DFT results

Compound  Symmetry  Case  Functional  Substitution energy E_sub [eV]
AlNb6Pt  Pm-3  substitutional Si on the Al site, substituted fraction x = 1/4  GAM  -1.47